Computed values

We ran DFT (r2SCAN) on an In atom (neighbours O at 2.11, 2.11, 2.18, 2.24, 2.25 and 2.32 Å; nearest metal Zn at 2.93 Å; 4.83 Å from the defect) at an O vacancy (charge +1; the missing O was bonded to 1 Ga and 2 Zn; nearest metals Ga at 1.7 Å, Zn at 2.1 Å, Zn at 2.4 Å, Ga at 3.2 Å and Ga at 3.4 Å) in amorphous InGaZnO4 (a-InGaZnO4) (remark: not checked against measurements; a learned potential made the glass; it may ionize in a larger cell; this method's Ga and In couplings were 30 to 70% too small in two measured radicals; the isotropic part lacks core polarization; this form is never the stable one in HSE06) and found that its ¹¹⁵In hyperfine tensor average (Axx + Ayy + Azz)/3 is 270 MHz, its smallest-magnitude principal value of the ¹¹⁵In hyperfine tensor is 264 MHz, its principal value of A(¹¹⁵In) with the second-largest magnitude is 265 MHz and its ¹¹⁵In hyperfine coupling tensor principal component (largest in magnitude) is 280 MHz.
When the reaction O-H* + Hf(MeCp)2Me2 → O-Hf(MeCp)Me2* + MeCpH (Hf(MeCp)2Me2 = dimethylbis(methylcyclopentadienyl)hafnium) on amorphous SiO2 surface with an OH density of 4.1 nm⁻² (1.45 nm² supercell) is calculated with rev-vdW-DF2//r2SCAN+rVV10 (remark: not checked against measurements; one patch of a glass that a learned potential made; the slab has a lower form), the reaction energy to the adsorbed products, relative to the separated reactants is -0.95 eV, the ΔE_rxn (separated reactants → separated products) is -0.23 eV and the desorption energy of the gaseous by-product is 0.72 eV.